Calculated properties

1. Pca2₁ ZrO₂ with Y on 12.5% and Ta on 12.5% of the cation sites, zero stress, one Zr₂₄Y₄Ta₄O₆₄ special quasirandom structure (SQS): r²SCAN+rVV10 effective coordination number of O 3.3, average bond length of O 2.137 Å
2. monoclinic (P21/c) Hf0.5Zr0.5O2 with Ga on 6.25% of the cation sites and compensating vacancies on 1.56% of the O sites, clamped to the polar phase's (001) plane at +2% biaxial strain, in its own lowest orientation, one quasi-random Hf15Zr15Ga2O63 cell: r²SCAN+rVV10 effective coordination number of O 3.3, average bond length of O 2.119 Å
3. tetragonal P42/nmc Hf₀.₅Zr₀.₅O₂ with Ce substituting 37.5% of the cations, zero stress, one Ce₁₂Hf₁₀Zr₁₀O₆₄ special quasirandom structure (SQS): r²SCAN+rVV10 effective coordination number of O 3.5, average bond length of O 2.212 Å
4. HfO₂:Al,Sc (P21/c monoclinic), Al on 6.25% and Sc on 6.25% of cation sites, compensating vacancies on 3.12% of O sites, zero stress, one Hf₂₈Al₂Sc₂O₆₂ special quasirandom structure (SQS): r²SCAN+rVV10 effective coordination number of O 3.3, average bond length of O 2.102 Å
5. antipolar orthorhombic (Pbca) ZrO2 with La on 6.25% of the cation sites, Ce on 3.12% of the cation sites and compensating vacancies on 1.56% of the O sites, stress-free, one quasi-random Zr29La2CeO63 cell: r²SCAN+rVV10 effective coordination number of O 3.3, average bond length of O 2.156 Å
6. lithium and gallium co-doped zinc blende ZnO, 8.33 at.% Li and 8.33 at.% Ga on the cation sublattice, zero stress, one Zn₄₀Li₄Ga₄O₄₈ special quasirandom structure (SQS): r²SCAN+rVV10 effective coordination number of O 3.9, average bond length of O 1.951 Å
7. monoclinic Hf₀.₅Zr₀.₅O₂, space group P21/c, doped with strontium (3.12% of cation sites) and containing 1.56% compensating oxygen vacancies, in-plane lattice fixed to the polar phase's (111) plane at +3% biaxial strain, most stable orientation of this phase, one Zr₁₆Hf₁₅SrO₆₃ special quasirandom structure: r²SCAN+rVV10 effective coordination number of O 3.3, average bond length of O 2.135 Å
8. Ca-substituted polar orthorhombic Hf₀.₅Zr₀.₅O₂ with Ca on 3.12% of cation sites and 1.56% of the O sites vacant to compensate it, (001) film, ε_xx = ε_yy = +1%, single SQS cell (Zr₁₆Hf₁₅CaO₆₃): r²SCAN+rVV10 effective coordination number of O 3.4, average bond length of O 2.144 Å
9. polar orthorhombic (Pca21) Hf0.5Zr0.5O2 with Y on 6.25% of the cation sites, compensating vacancies on 1.56% of the O sites and uncompensated vacancies on 1.56% of the O sites, stress-free, one quasi-random Hf15Zr15Y2O62 cell: r²SCAN+rVV10 effective coordination number of O 3.4, average bond length of O 2.138 Å
10. Hf₀.₅Zr₀.₅O₂ in the tetragonal P42/nmc structure with La replacing 6.25% of the cations and F replacing 3.12% of the anions, zero stress, one Hf₁₅Zr₁₅La₂O₆₂F₂ special quasirandom structure (SQS): r²SCAN+rVV10 effective coordination number of O 3.3, average bond length of O 2.154 Å, effective coordination number of F 2.6, average bond length of F 2.219 Å
11. polar orthorhombic (Pca21) Hf0.5Zr0.5O2 with Co on 3.12% of the cation sites and compensating vacancies on 1.56% of the O sites, stress-free, one quasi-random Zr16Hf15CoO63 cell: r²SCAN+rVV10 effective coordination number of O 3.4, average bond length of O 2.134 Å
12. Al-substituted polar orthorhombic Hf₀.₅Zr₀.₅O₂ with Al on 6.25% of cation sites and 1.56% of the O sites vacant to compensate it, in-plane lattice fixed to the polar phase's (001) plane at -2% biaxial strain, most stable orientation of this phase, one Hf₁₅Zr₁₅Al₂O₆₃ special quasirandom structure: r²SCAN+rVV10 effective coordination number of O 3.3, average bond length of O 2.112 Å
13. polar orthorhombic (Pca21) Hf0.5Zr0.5O2 with Ti on 6.25% of the cation sites, stress-free, one quasi-random Hf15Zr15Ti2O64 cell: r²SCAN+rVV10 effective coordination number of O 3.4, average bond length of O 2.126 Å
14. monoclinic Hf₀.₅Zr₀.₅O₂, space group P21/c, doped with magnesium (3.12% of cation sites) and containing 1.56% compensating oxygen vacancies, in-plane lattice fixed to the polar phase's (111) plane at +3% biaxial strain, most stable orientation of this phase, one Zr₁₆Hf₁₅MgO₆₃ special quasirandom structure: r²SCAN+rVV10 effective coordination number of O 3.4, average bond length of O 2.132 Å
15. t-HfO₂ (space group P42/nmc) co-doped with 6.25% Al and 6.25% Y on cation sites plus 3.12% compensating V_O per O site, zero stress, one Hf₂₈Al₂Y₂O₆₂ special quasirandom structure (SQS): r²SCAN+rVV10 (remark: the tetragonal cell is distorted, and is tetragonal only on average) effective coordination number of O 3.3, average bond length of O 2.113 Å
16. P42/nmc tetragonal Hf₀.₅Zr₀.₅O₂, Fe on 18.8% of cation sites, compensating O vacancies on 4.69% of O sites, zero stress, one Hf₁₃Zr₁₃Fe₆O₆₁ special quasirandom structure (SQS): r²SCAN+rVV10 (remark: the tetragonal cell is distorted, and is tetragonal only on average) effective coordination number of O 3.3, average bond length of O 2.104 Å
17. Pca2₁ ZrO₂ with Y on 9.38% and V on 9.38% of the cation sites, zero stress, one Zr₂₆Y₃V₃O₆₄ special quasirandom structure (SQS): r²SCAN+rVV10 (remark: the polar phase is strongly distorted) effective coordination number of O 3.0, average bond length of O 2.085 Å
18. Ga/Ta-codoped ZrO₂ in the antipolar Pbca phase, 6.25 cation% Ga and 6.25 cation% Ta, zero stress, one Zr₂₈Ga₂Ta₂O₆₄ special quasirandom structure (SQS): r²SCAN+rVV10 effective coordination number of O 3.4, average bond length of O 2.131 Å
19. zinc blende Zn0.67Mg0.33O with Ti on 2.08% of the cation sites and compensating vacancies on 2.08% of the cation sites, stress-free, one quasi-random Zn30Mg16TiO48 cell: r²SCAN+rVV10 effective coordination number of O 3.9, average bond length of O 1.960 Å
20. P42/nmc tetragonal Hf₀.₅Zr₀.₅O₂, Zn on 3.12% of cation sites, compensating O vacancies on 1.56% of O sites, in-plane lattice fixed to the polar phase's (111) plane at -2% biaxial strain, most stable orientation of this phase, one Zr₁₆Hf₁₅ZnO₆₃ special quasirandom structure: r²SCAN+rVV10 (remark: the tetragonal cell is distorted, and is tetragonal only on average) effective coordination number of O 3.3, average bond length of O 2.129 Å
21. polar orthorhombic (Pca21) ZrO2 with Mg on 3.12% of the cation sites and Mo on 3.12% of the cation sites, stress-free, one quasi-random Zr30MgMoO64 cell: r²SCAN+rVV10 effective coordination number of O 3.3, average bond length of O 2.132 Å
22. tetragonal (P42/nmc) Hf0.5Zr0.5O2 with Ti on 6.25% of the cation sites, clamped to the polar phase's (111) plane at +3% biaxial strain, in its own lowest orientation, one quasi-random Hf15Zr15Ti2O64 cell: r²SCAN+rVV10 (remark: the tetragonal cell is distorted, and is tetragonal only on average) effective coordination number of O 3.1, average bond length of O 2.115 Å
23. polar orthorhombic (Pca21) HfO2 with Gd on 6.25% of the cation sites and Nb on 6.25% of the cation sites, stress-free, one quasi-random Hf28Gd2Nb2O64 cell: r²SCAN+rVV10 effective coordination number of O 3.4, average bond length of O 2.129 Å
24. tetragonal P42/nmc Hf₀.₅Zr₀.₅O₂ with Si substituting 6.25% of the cations, zero stress, one Hf₁₅Zr₁₅Si₂O₆₄ special quasirandom structure (SQS): r²SCAN+rVV10 (remark: the tetragonal cell is distorted, and is tetragonal only on average) effective coordination number of O 3.0, average bond length of O 2.072 Å
25. Er-substituted polar orthorhombic Hf₀.₅Zr₀.₅O₂ with Er on 6.25% of cation sites and 1.56% of the O sites vacant to compensate it, zero stress, one Hf₁₅Zr₁₅Er₂O₆₃ special quasirandom structure (SQS): r²SCAN+rVV10 effective coordination number of O 3.4, average bond length of O 2.140 Å
26. tetragonal (P42/nmc) ZrO₂ co-doped with 6.25 at.% Al and 6.25 at.% Ta (cation basis), zero stress, one Zr₂₈Al₂Ta₂O₆₄ special quasirandom structure (SQS): r²SCAN+rVV10 effective coordination number of O 3.0, average bond length of O 2.095 Å
27. non-polar Pbcn phase of Hf₀.₅Zr₀.₅O₂ with 12.5% of the cations replaced by Bi and 3.12% of the O sites vacant for charge compensation, zero stress, one Hf₁₄Zr₁₄Bi₄O₆₂ special quasirandom structure (SQS): r²SCAN+rVV10 effective coordination number of O 2.8, average bond length of O 2.097 Å
28. non-polar Pbcn phase of Hf₀.₅Zr₀.₅O₂ with 3.12% of the cations replaced by Mn and 1.56% of the O sites vacant for charge compensation, zero stress, one Zr₁₆Hf₁₅MnO₆₃ special quasirandom structure (SQS): r²SCAN+rVV10 effective coordination number of O 2.9, average bond length of O 2.086 Å
29. layered hexagonal phase of ZnO containing lithium at 16.7% and boron at 16.7% of the cation sites, constrained to stay flat, zero stress, one Zn₃₂Li₈B₈O₄₈ special quasirandom structure (SQS): r²SCAN+rVV10 effective coordination number of O 2.6, average bond length of O 1.693 Å
30. tetragonal (P42/nmc) ZrO2 with Y on 6.25% of the cation sites, Ga on 6.25% of the cation sites and compensating vacancies on 3.12% of the O sites, stress-free, one quasi-random Zr28Y2Ga2O62 cell: r²SCAN+rVV10 effective coordination number of O 3.3, average bond length of O 2.143 Å
31. Pca2₁ HfO₂ with In on 3.12% and Nb on 3.12% of the cation sites, zero stress, one Hf₃₀InNbO₆₄ special quasirandom structure (SQS): r²SCAN+rVV10 effective coordination number of O 3.4, average bond length of O 2.128 Å
32. Lu/Nb-codoped ZrO₂ in the antipolar Pbca phase, 6.25 cation% Lu and 6.25 cation% Nb, zero stress, one Zr₂₈Lu₂Nb₂O₆₄ special quasirandom structure (SQS): r²SCAN+rVV10 effective coordination number of O 3.4, average bond length of O 2.142 Å